{"compound": "a-In-Ga-O (cation ratio In:Ga = 2:1)", "system": "O atom (bonded to 2 In and 1 Ga; 3.48 Å from the defect) at an O vacancy holding one H (charge +1; as H on metal; the missing O was bonded to 2 In and 1 Ga; nearest metals Ga at 2.0 Å, In at 2.1 Å, In at 2.2 Å, In at 3.4 Å and In at 3.6 Å)", "method": "DFT-r2SCAN", "remark": "such values missed their lab check; a learned potential made the glass; includes a lasting rearrangement of the glass", "quadrupole coupling C_Q of ¹⁷O [MHz]": 4.61, "field-gradient asymmetry η": 0.61}
{"compound": "amorphous Si3N4 with 4.3 NH2 and 4.3 NH per nm²", "system": "C atom (in a molecule with no bond to the surface; bonded to 2 H, O and C) of intact adsorbed EtOH, coverage 0.86 per nm²", "method": "r2SCAN ΔSCF on r2SCAN+rVV10 geometries", "remark": "not checked against measurements; one small patch, and a learned potential made the glass; the surface is metastable, as it has a lower form", "core-level C 1s binding-energy shift (relative to C bonded to 2 H, O and C in gaseous EtOH) [eV]": -1.50, "initial-state part of the C 1s shift (relative to C bonded to 2 H, O and C in gaseous EtOH) [eV]": -0.30, "final-state (screening) part of the C 1s shift (relative to C bonded to 2 H, O and C in gaseous EtOH) [eV]": -1.20}
{"compound": "Pd(111) (clean surface)", "system": "W atom (in F5W; bonded to 5 F, and to 3 Pd of the surface) of the adsorbed product of the step WF6 → WF5* + F*, adsorbed at a surface density of 0.95 × 10¹⁴ per cm²", "method": "r2SCAN+rVV10", "remark": "the product may have lower forms", "shortest bond length W-F [Å]": 1.87, "longest bond length W-F [Å]": 1.89, "shortest bond length W-Pd (to the surface) [Å]": 2.68, "longest bond length W-Pd (to the surface) [Å]": 2.69, "height above the adsorbate-free surface's top heavy atom [Å]": 2.2}
{"compound": "sublimation 1/2 In2(C8H18As)2(Et)4(s) → InAsC12H28(g) (C8H18As has SMILES CC(C)(C)[As-]C(C)(C)C)", "system": "P2/c molecular crystal with 2 formula units in the primitive unit cell", "method": "r2SCAN+rVV10//rev-vdW-DF2", "remark": "the same calculation in rev-vdW-DF2 missed its lab check on differences between like compounds", "sublimation enthalpy at 298 K [kJ/mol]": 172.4}
{"compound": "a-In-Zn-O (cation ratio In:Zn = 1:3)", "system": "O atom (bonded to 4 Zn; 3.25 Å from the defect) at an O vacancy (charge 0; the missing O was bonded to 1 In and 3 Zn; nearest metals Zn at 1.8 Å, Zn at 1.9 Å, In at 2.2 Å, Zn at 2.8 Å and Zn at 3.4 Å)", "method": "DFT-r2SCAN", "remark": "such values missed their lab check; a learned potential made the glass", "quadrupole coupling C_Q of ¹⁷O [MHz]": -1.59, "field-gradient asymmetry η": 0.59}
{"compound": "reaction Ru(Me-amd)2(CO)2* → Ru(Me-amd)(CO)2* + Me-amd* on Ru(10-15) precovered with 5.9 CH3 per nm²", "system": "1.69 nm² cell, Me-amd: N,N'-dimethylacetamidinate", "method": "RPBE//rev-vdW-DF2", "remark": "the layer rearranges into a higher form than its reference, and a lower one may exist; the search may have missed a lower arrangement of the layer; the top lies below the separated reactants or products", "energy of the transition state relative to the gas-phase reactant [eV]": 3.31, "energy of the transition state less that on the clean surface, both relative to the gas [eV]": 5.15}
{"compound": "reaction NiCp(NO)* → Ni(Cp)* + NO* on Al/Ni-terminated NiAl(110) precovered with 10.7 H per nm²", "system": "supercell area of 0.94 nm²", "method": "harmonic transition-state theory on rev-vdW-DF2", "remark": "this method missed its lab check on clean surfaces' barriers; the barrier may be too high, as the path starts above the reactants' lowest state; the layer rearranges into a higher form than its reference, and a lower one may exist; may be too fast, as any rise to the separated fragments isn't counted", "log10 of the reaction probability per collision from the gas (300 °C, if the layer doesn't block it)": 0.0}
{"compound": "reaction SiH* → H* + Si* on Si-terminated Mo3Si(110) precovered with 4.4 Cl per nm²", "system": "supercell area of 1.35 nm²", "method": "rev-vdW-DF2", "Si-H distance in the transition state (breaking bond) [Å]": 2.33, "magnitude of the transition state's imaginary frequency (rigid slab) [cm-1]": 545, "net Bader charge on the adsorbate in the transition state [e]": -0.26, "zero-point correction to the forward barrier [eV]": -0.07}
{"compound": "4-atom manganese nucleus on the clean RuAl(110) surface", "system": "lowest-energy geometry found, no chemical reaction with the support", "method": "DFT-PBEsol", "remark": "the same calculation in r2SCAN+rVV10 missed its lab check; a larger cell may hold a lower, longer shape", "binding energy per atom against isolated adatoms (positive if bound) [eV]": 0.12, "energy to detach one atom as an isolated adatom [eV]": 0.23, "binding energy per atom against free atoms (positive if bound) [eV]": 4.01, "energy to split into adsorbed clusters of 2 and 2 atoms [eV]": 0.24}
{"compound": "2H-MoSe2:Sb (P63/mmc, [Sb] = 6.7×10²⁰ cm⁻³, 2.08% of Se sites)", "system": "layered bulk crystal, periodic neutral dopants, pristine r2SCAN+rVV10 cell, no SOC", "method": "TASK on r2SCAN+rVV10 geometries", "remark": "not checked against measurements", "band velocity relative to the undoped band's (corrected for the array's band folding, at the Fermi surface)": 0.89, "spectral weight kept by the unfolded band (at the Fermi surface) [%]": 70, "share of the band on Sb (at the Fermi surface) [%]": 6.7, "share of the band on the replaced atom before doping (at the Fermi surface) [%]": 0.5}
{"compound": "bond-breaking step that turns adsorbed Hf(NH3)F into adsorbed Hf(NH3) plus fluorine adatom on Hf/N-terminated HfN(100)", "method": "optB88-vdW//rev-vdW-DF2", "remark": "this method puts whole depositions too far uphill", "reaction energy (each species adsorbed separately) [eV]": 0.59}
{"compound": "the gas-phase protolysis PtCl2(CO)2 + (CH3)2NNH2 → Pt(CH3N(CH3)NH)Cl(CO)2 + HCl", "method": "ωB97X-D3(BJ)", "Pt-Cl distance (reacting bond in the first reactant) [Å]": 2.28, "Pt-Cl Mayer bond order (reacting bond in the first reactant)": 0.81, "Hirshfeld charge on the Pt in the first reactant [e]": 0.33, "H-N distance (reacting bond in the second reactant) [Å]": 1.01, "H-N Mayer bond order (reacting bond in the second reactant)": 0.99}
{"compound": "clean (001)-oriented slab of monoclinic WO3", "system": "etch step CH2F2(g) → CH2F (on 1 O) + F (on 1 W) (CH2F2 breaking its C-F bond), 1.08 nm² supercell", "method": "r2SCAN+rVV10", "remark": "not checked against measurements", "activation barrier (from the adsorbed state) [eV]": 1.38, "transition-state energy (relative to the separated reactants) [eV]": 0.74, "reverse barrier [eV]": 1.38, "overall barrier (largest rise from any state to a later one) [eV]": 1.38}
{"compound": "antipolar orthorhombic (Pbca) HfO2 with Er on 6.25% of the cation sites and compensating vacancies on 1.56% of the O sites", "system": "clamped to the polar phase's (111) plane at 0% biaxial strain, in its own lowest orientation, one quasi-random Hf30Er2O63 cell", "method": "DFT (LDA)", "remark": "not checked against measurements", "energy relative to the polar Pca21 film [meV per formula unit]": -10.4}
{"compound": "the reaction Mo(NH3)(PF3)4* → Mo(PF3)4* + NH3* on Mo/N-terminated β-Mo2N(001)", "method": "r2SCAN+rVV10//rev-vdW-DF2", "remark": "the same calculation in rev-vdW-DF2 missed its lab check; further bonds break past the saddle", "activation barrier from the adsorbed reactant [eV]": 0.35}
{"compound": "ZrSiO4", "space_group": "I41/amd", "system": "N on O's site next to N on O's site, charge +1, spin 1/2, about C1 symmetry", "method": "DFT-HSE06", "remark": "a lower, rearranged state exists", "net spin on all the N atoms [electrons]": 0.84, "net spin on all the O atoms [electrons]": 0.09, "net spin on all the Si atoms [electrons]": 0.04, "net spin on all the Zr atoms [electrons]": 0.04}